We ran r²SCAN+rVV10 on the reaction HfCp(NMe2)3 → C11H22HfN3* + H* (by C-H scission; HfCp(NMe2)3 = (cyclopentadienyl)tris(dimethylamido)hafnium) at a full inhibitor layer of methanethiol (bound by MeSH → CH3S* + ½ H2; 8.1 per nm²) on clean tungsten (110) surface (A = 1.48 nm² per cell) (remark: not checked against measurements) and found that its transition-state energy (relative to the separated reactants) is 2.67 eV, its activation barrier (from the adsorbed state) is 3.42 eV and its shift of the transition-state energy by the inhibitor (inhibited less uninhibited surface, each at its best site) is 5.89 eV. We ran r2SCAN meta-GGA on an interstitial C atom in TaN (tantalum nitride) [No. 187] (a further low-energy position, kick-out configuration with C in place of N and host N off its regular sites, C neighboring 6 Ta and lying 0.03 Å off the closest ideal N site) and found that its shortest C-Ta distance is 2.24 Å. When the aqueous Si-Si cleavage reaction between HF and the Si(OH)F2-SiH3 cluster model of silicon (3 added explicit waters, c(etchant) = 1 mol/L, along the associative path) is calculated with DLPNO-CCSD(T)/CBS//B3LYP-D4 plus ωB97M-V/SMD solvation (remark: this method missed its lab check), the Gibbs energy of the product complex relative to the separated reactants (25 °C) is -84.6 kJ/mol. We ran r2SCAN meta-GGA on interstitial C at the coincidence interface of tetragonal MoSi2(110) with β-Si3N4(0001) (one solute atom per 0.53 nm², matched at 3:1 surface cells, rotated by 29.9°, Si3N4 strained by 3.1% and 2.8%) (remark: not checked against measurements; an idealized interface, with no sites tried inside the Si3N4) and found that its segregation energy from an interstitial site in bulk MoSi2 (negative if bound) (most stable site) is -4.98 eV. We ran HSE06 hybrid DFT on N on O's site in amorphous In-Ga-Zn oxide (In:Ga:Zn = 10:1:1) (at an O site originally bonded to In at 2.08 Å, Zn at 2.09 Å, In at 2.11 Å, In at 2.52 Å, Fermi level at the conduction band minimum, against ½N2 and ½O2) (remark: a learned potential made the glass; not checked against measurements, and a related check on crystals missed; a single hole may be bound too weakly; one site in one model; may include the glass's own relaxation) and found that its formation energy (charge 0) is 4.93 eV. When cyclo[C(CHCH3)CHCHCHCH]* → cyclo[C(CHCH2)CHCHCHCH]* + H* on δ-Ni2Si(100) with Ni termination, lattice axes ordered b < a < c is calculated with harmonic transition-state theory on rev-vdW-DF2 (remark: this method missed its lab check on barriers), the log10 of the forward rate constant in s⁻¹ (200 °C) is 5.9, the log10 of the forward rate constant in s⁻¹ (300 °C) is 7.1, the log10 of the forward rate constant in s⁻¹ (400 °C) is 8.0, the log10 of the backward rate constant in s⁻¹ (300 °C, per site at unit coverages) is 7.7 and the log10 of the reaction probability per collision from the gas (300 °C) is 0.0. We ran r²SCAN with HSE06 band edges on a Nb-on-Al substitution in AlAs (aluminum arsenide) (remark: such peaks were too low in GaN) and found that its emission peak if radiative (electron capture at charge +1) is 1.15 eV. We ran r²SCAN+rVV10 on polar orthorhombic (Pca21) Hf0.5Zr0.5O2 with Ti on 6.25% of the cation sites ((111) film at 0% biaxial strain, one quasi-random Hf15Zr15Ti2O64 cell, uniform polarization reversal through the tetragonal structure) (remark: this method missed its lab check; real films switch at far lower fields) and found that its intrinsic coercive field from the path's steepest slope (forward) is 12.3 MV/cm and its intrinsic coercive field from the path's steepest slope (backward) is 13.8 MV/cm. When a periodically ordered alloy containing 1 Mg_Al per 8 Al lattice sites in AlN (aluminum nitride) [No. 186] (wurtzite-type, uncharged Al7MgN8 cell in space group P3m1, under pure shear stress along [-12-10] on (10-10), remaining stresses relaxed) is calculated with r2SCAN meta-GGA, the magnetic moment (per 16-atom cell, at 0% shear strain) is 1 μB, the magnetic moment (per 16-atom cell, at 1.4% shear strain) is 1 μB, the magnetic moment (per 16-atom cell, at 3.5% shear strain) is 1 μB, the magnetic moment (per 16-atom cell, at 7% shear strain) is 1 μB, the magnetic moment (per 16-atom cell, at 10.5% shear strain) is 1 μB and the magnetic moment (per 16-atom cell, at 14% shear strain) is 0.99 μB. We ran RPBE//rev-vdW-DF2 on Ni(CH2CHCH2)2 adsorbed on the Ni (111) facet (remark: the same calculation in rev-vdW-DF2 missed its lab check) and found that its adsorption energy (negative if bound) is -0.03 eV and its formation energy (against Ni(s), CH4(g) and H2(g)) is 7.73 eV. When aqueous [Cu(C2H4N4)(H2O)2]⁺ (T-shaped, singlet, ligand bound by 1 ring N, protonated at ring N; ligand, in any protonation state: 3-amino-1,2,4-triazole) is calculated with B3LYP-D4/C-PCM with no outer waters, the bond length from Cu to the ligand's ring N is 1.906 Å, the shortest bond length from Cu to water is 1.966 Å and the longest bond length from Cu to water is 2.388 Å. We ran LAK on r²SCAN geometries on a Zn atom (bonded to 3 O; 3.35 Å from the defect) at interstitial H (charge +1; as a hydroxyl; nearest metals In at 2.6 Å, Zn at 2.7 Å, Zn at 2.7 Å, Zn at 2.7 Å and Ga at 3.3 Å) in amorphous InGaZnO4 of low density (5.24 g/cm³) (remark: such values missed their lab check; a learned potential made the glass) and found that its quadrupole coupling C_Q of ⁶⁷Zn is 53.3 MHz. When a free pair of neutral carbon and indium atoms (lowest-energy state found, ratio of the interatomic potential to the unscreened nuclear repulsion) is calculated with scalar-relativistic r²SCAN (remark: not checked against measurements), the screening function (0.15 Å apart) is 0.343, the screening function (0.2 Å apart) is 0.268, the screening function (0.25 Å apart) is 0.210, the screening function (0.3 Å apart) is 0.165, the screening function (0.35 Å apart) is 0.132 and the screening function (0.4 Å apart) is 0.108. When a W-on-Ga substitution in GaAs (gallium arsenide) is calculated with HSE06 hybrid DFT, the highest stable charge is 1 e. When an adatom of Fe on free-standing monolayer 2H-WS2 is calculated with HSE06 hybrid DFT, the most stable charge with Fermi level in mid gap is 1 e, the highest stable charge is 1 e and the lowest stable charge is 0.00 e. When a Si monovacancy in Zr2Si (dizirconium silicide) [No. 140] is calculated with PBEsol + transition-state theory with r²SCAN vibrations (remark: the same calculation in r2SCAN missed its lab check on diffusion in compounds; a lower path may exist), the log10 of the defect's own diffusion coefficient in cm²/s at 300 °C (in the basal plane) is -49.3. We ran r²SCAN-D4//ωB97X-D3(BJ) on the gas-phase dissociative electron attachment e⁻ + As(SH)2 → As(SH)⁻ + SH (remark: not checked against measurements) and found that its thermochemical threshold energy at 0 K is 1.27 eV. We ran r2SCAN meta-GGA on an N vacancy in a stack of orthorhombic Hf0.5Zr0.5O2 between TiN(111) electrodes with 5.6 more O per nm² (N = 6.3×10¹³ cm⁻², inside the electrode at 3.5 Å from interface 1, first shell of 6 Ti) (remark: one site in one model; the oxide holds a little charge at the Fermi level; only its sign was checked against measurements) and found that its shift of the electron barrier (positive if the effective work function rises) is -0.01 eV. We ran RPBE//r²SCAN+rVV10 on the reaction Ga(Me2amd)2* + F* + H(Me2amd)(g) → Ga(Me2amd)3* + HF(g) (Me2amd = N,N'-dimethylacetamidinate) at a top Ga atom (originally bonded to 3 F and 2 O) on fluorine-passivated β-Ga2O3(010) with 11.6 fluorine atoms per nm² (surface area of 1.37 nm² per cell) (remark: not checked against measurements; a state is an ion pair, not a neutral adsorbed molecule; a state may be metastable; the surface is metastable, as it has a lower form) and found that its reaction energy of the ligand's uptake is 0.16 eV. When a metal-ferroelectric-metal stack of (001)-oriented Pca2_1 HfO2 and Si-terminated MoSi2(001) at zero bias (8 cation planes thick, tetragonal MoSi2 strained to fit the film, abrupt single-domain model, polarization counted from cubic fluorite) is calculated with PBEsol with a finer k-mesh on r²SCAN+rVV10 geometries (remark: the same calculation in r2SCAN+rVV10 missed its lab check; includes any change in the interface's bonding), the change in the electron barrier on polarization switching (pointing away from the electrode minus toward it) is -0.63 eV. We ran r²SCAN on r²SCAN+rVV10 geometries on a surface O atom (bonded to 3 Al; accepting an H bond from O; 2.9 Å below the adsorbate-free surface's top heavy atom) beside intact adsorbed SiH2I2 on amorphous Al2O3 with a surface OH density of 7.2 nm⁻² (adsorbate coverage of 0.90 per nm²) (remark: one small patch, and a learned potential made the glass; the surface is metastable, as it has a lower form; partly dissociated, with a bond stretched by over 18%; a bond of the surface opens) and found that its Bader charge of O (ground state) is -1.63 e and its Bader charge of O (with the core hole, counting its charge) is -0.94 e. We ran r²SCAN+rVV10 on rescaled rev-vdW-DF2 geometries on germanium incorporated at one Si lattice site 4.1 Å beneath the NbSi2(10-12) surface (Si-terminated) (remark: the same calculation in rev-vdW-DF2 missed its lab check on pure metals) and found that its substitution energy (Ge taken from solid Ge, Si returned to solid Si) is 0.38 eV. We ran transition-state theory on ωB97M-V//r²SCAN+rVV10 on the reaction O-H* + MoO2Cl2 → O-MoO2Cl* + HCl at a full inhibitor layer of (dimethylamino)trimethylsilane (bound by SiMe3(NMe2) + H* → SiC3H9* + C2H7N; 2.7 per nm²), less one molecule per cell, on a-MoO3 with 4.1 OH/nm² (Mo native oxide model) (in-plane cell area 1.46 nm², pressure of the gas 10 Pa) (remark: not checked against measurements; a structure isn't fully relaxed; from a constrained structure, not a true saddle; one patch of a glass that a learned potential made; with estimated vibrations) and found that its log10 of the net rate per site in s⁻¹, ignoring competing reactions (250 °C) is -0.2, its log10 of the net rate per site in s⁻¹, ignoring competing reactions (400 °C) is -0.4 and its log10 of the net rate per site in s⁻¹, ignoring competing reactions (550 °C) is -0.4. When gaseous CuH(hfac) (name: (hexafluoroacetylacetonato)hydridocopper) is calculated with r²SCAN-D4//ωB97X-D3(BJ) (remark: not checked against measurements; the double hybrid and the other functionals disagree), the vertical electron affinity is 2.46 eV, the adiabatic electron affinity is 2.74 eV and the anion vertical detachment energy is 3.44 eV. We ran r²SCAN-D4//PBE0-D3(BJ) on the gas-phase reaction Mg(OMe)2 + NH3 → Mg(NH2)(OMe) + MeOH (remark: not checked against measurements) and found that its reaction enthalpy at 298 K is 60.8 kJ/mol. We ran ωB97M-V//ωB97X-D3(BJ) on the breakup of the free negative ion TaCl4(OH)⁻ into TaCl3(OH)⁻ and Cl fragments (remark: not checked against measurements; far from the other functionals; spin-contaminated) and found that its dissociation energy at 0 K is 4.53 eV. We ran r2SCAN meta-GGA on Cl at the coincidence interface of Ir(111) with Ti-terminated TiN(111) (one solute atom per 1.02 nm², matched at 16:13 surface cells, rotated by 13.9°, TiN strained by 0.8% and 0.8%) (remark: this method missed its lab check; an idealized interface, with no sites tried inside the TiN; the conductor would break within itself first) and found that its Rice-Wang change in the work of separation per solute atom (negative if embrittling) (solute on the Ir fracture surface) is -4.64 eV and its change in the work of separation per area (solute on the Ir fracture surface) is -0.73 J/m². We ran HISS on interstitial H near the interface of nitrided SiO2 on 4H-SiC(11-20) (5.5 Å into the amorphous SiO2 from interface 1, bonded to 1 O at charge +1, bonded to 1 Si at charge -1, Fermi level at the VBM of 4H-SiC, against H2 molecules) (remark: one site in one model; its depth differs with its charge; not checked against measurements) and found that its formation energy (charge +1) is -0.61 eV and its formation energy (charge -1) is 3.95 eV. When F in place of one Si atom 4.6 Å below the Si/Ti-terminated C54-TiSi2(131) surface (axes a < b < c) is calculated with RPBE on rescaled rev-vdW-DF2 geometries (remark: the same calculation in rev-vdW-DF2 missed its lab check on pure metals), the substitution energy (F taken from gaseous HF minus ½ H2, Si returned to solid Si) is 2.24 eV. When a shorted parallel-plate capacitor made of (0001)-oriented WZ Zn0.67Mg0.33O and (111)-oriented, titanium-terminated TiN electrodes (single-domain film of 8 cation layers, zigzag-chain ordering of the minority cation, NaCl-type TiN coherently strained to the film) is calculated with RPBE on r²SCAN+rVV10 geometries (remark: not checked against measurements; the electrode is strained by up to 6.1%; an interface reacted; carriers spilled into the film in r2SCAN+rVV10, so barriers and fields reflect a pinned band edge, not the interface), the out-of-plane electric field in the film (negative if it opposes the polarization) is 7.8 MV/cm. When GaAs (F-43m) with S replacing 3.7% of the As atoms (8.1×10²⁰ cm⁻³) (neutral dopants arranged periodically, fixed undoped r2SCAN cell, without spin-orbit interaction) is calculated with TASK on r²SCAN geometries (remark: the same calculation in HSE06 missed its lab check), the rise of the absorption edge (undoped host with as many electrons in rigid bands) is 0.763 eV, the optical effective mass (undoped host with as many electrons in rigid bands) is 0.214 m_e and the unscreened plasma energy (undoped host with as many electrons in rigid bands) is 2.29 eV. When AlCl(NH3)⁺ formation from gas-phase AlCl2(NH3) (e⁻ + AlCl2(NH3) → AlCl(NH3)⁺ + Cl + 2e⁻) is calculated with r²SCAN-D4//ωB97X-D3(BJ) (remark: not checked against measurements), the thermochemical threshold energy at 0 K is 11.00 eV.